Simulation summary

Task: estimate the hybrid DFT (HSE06) result for Na3AsS4 (Pmn21).
Answer: theoretical direct band gap 3.460 eV